Calculated properties

diamond-cubic Ge [Fd-3m], Cr on Ge's site, at the measured lattice, charge -1, spin 3/2, about C3v symmetry, nucleus: Ge with 4 Ge at 2.45 to 2.46 Å, 3.97 Å from the atom with the most spin, mean of 6 alike
functional: PBEsol on HSE06 geometries
remark: may be spin-contaminated; sensitive to the k-mesh
net spin on the atom (in its Voronoi cell): -0.008 electrons

cubic GaP, mercury-for-gallium substitution, charge 0, spin 1/2, about Cs symmetry, nucleus: P with 3 Ga at 2.32 to 2.35 Å and 1 Hg at 2.48 Å, 4.05 Å from the atom with the most spin, mean of 2 alike
functional: PBEsol on HSE06 geometries
remark: probably depends on the cell's size; sensitive to the k-mesh
net spin on the atom (in its Voronoi cell): 0.040 electrons

o-HfO2 [Pca21, no. 29], tungsten-for-hafnium substitution, charge +1, spin 1/2, about C1 symmetry, nucleus: Hf with 7 O at 2.03 to 2.26 Å, 3.48 Å from the atom with the most spin
functional: DD-PBE0 on HSE06 geometries
remark: the electron may be partly the host's own
net spin on the atom (in its Voronoi cell): 0.003 electrons

baddeleyite (ZrO2), silicon-for-zirconium substitution next to a nitrogen-for-oxygen substitution, charge 0, spin 1/2, on the O site with 4 Zr at a mean 2.21 Å, about C1 symmetry, nucleus: Si with 3 O at 1.65 to 1.70 Å and 1 N at 1.77 Å, part of the defect, 1.77 Å from the atom with the most spin
functional: r²SCAN on HSE06 geometries
remark: this charge is never the stable one
net spin on the atom (in its Voronoi cell): -0.005 electrons

diamond cubic Si [Fd-3m], Pt on Si's site next to interstitial Li, charge 0, spin 1/2, about C1 symmetry, nucleus: Si with 3 Si at 2.35 to 2.38 Å, 1 Pt at 2.36 Å and 1 Li at 2.67 Å, 2.36 Å from the atom with the most spin
functional: PBEsol on HSE06 geometries
remark: the ground state is unsure
net spin on the atom (in its Voronoi cell): 0.132 electrons

zircon (ZrSiO4), lanthanum-for-zirconium substitution next to a fluorine-for-oxygen substitution, charge -1, spin 1/2, about Cs symmetry, nucleus: Zr with 7 O at 2.14 to 2.35 Å and 1 F at 2.38 Å, with the most spin
functional: r²SCAN on HSE06 geometries
remark: this charge is never the stable one
net spin on the atom (in its Voronoi cell): 0.660 electrons

diamond (C), substitutional platinum dopant, charge -1, spin 3/2, about Td symmetry, nucleus: C with 4 C at 1.49 to 1.56 Å, 2.59 Å from the atom with the most spin, mean of 12 alike
functional: r²SCAN on HSE06 geometries
net spin on the atom (in its Voronoi cell): 0.013 electrons

zircon-type HfSiO4, hydrogen interstitial defect next to a titanium-for-hafnium substitution, charge 0, spin 1/2, about C1 symmetry, nucleus: O with 1 Si at 1.62 Å, 1 Ti at 2.14 Å and 1 Hf at 2.23 Å, 2.14 Å from the atom with the most spin
functional: r²SCAN on HSE06 geometries
net spin on the atom (in its Voronoi cell): 0.016 electrons

wurtzite GaN [P63mc, no. 186], nitrogen self-interstitial next to a manganese-for-gallium substitution, charge 0, spin 5/2, about C1 symmetry, nucleus: Ga with 4 N at 1.92 to 1.96 Å, 3.13 Å from the atom with the most spin
functional: DD-PBE0 on HSE06 geometries
remark: a state with opposed spins is lower; not HSE06's ground state
net spin on the atom (in its Voronoi cell): 0.009 electrons

ordered Hf0.5Zr0.5O2 [Pc, no. 7], hydrogen interstitial defect next to an aluminum-for-hafnium substitution, polar orthorhombic phase, Hf and Zr in alternate (001) planes, charge -1, spin 1/2, about C1 symmetry, nucleus: Zr with 7 O at 2.04 to 2.31 Å, 3.55 Å from the atom with the most spin
functional: r²SCAN on HSE06 geometries
remark: this charge is never the stable one
net spin on the atom (in its Voronoi cell): 0.007 electrons

zinc-blende SiGe [F-43m], Pt on Si's site, an ordered alloy, charge +1, spin 1/2, about C3v symmetry, nucleus: Si with 4 Ge at 2.39 to 2.41 Å, 4.02 Å from the atom with the most spin, mean of 3 alike
functional: DFT-HSE06
remark: sensitive to the k-mesh
net spin on the atom (in its Voronoi cell): 0.039 electrons
net s spin on the atom (in its PAW sphere): 0.003 electrons
net p spin on the atom (in its PAW sphere): 0.015 electrons
net d spin on the atom (in its PAW sphere): 0.001 electrons

cubic InP [F-43m, no. 216], missing phosphorus atom next to a nitrogen-for-phosphorus substitution, charge 0, spin 1/2, about C1 symmetry, nucleus: P with 4 In at 2.54 to 2.63 Å, 6.3 Å from the atom with the most spin
functional: DFT-HSE06
remark: this charge is never the stable one
net spin on the atom (in its Voronoi cell): 0.011 electrons
net s spin on the atom (in its PAW sphere): 0.003 electrons
net p spin on the atom (in its PAW sphere): 0.004 electrons